crystal, space group, system, method, calculated band gap [eV]
O7Sc2Ti2, Fd-3m, keeping the Yb2Ti2O7 lattice, PBE0, 4.68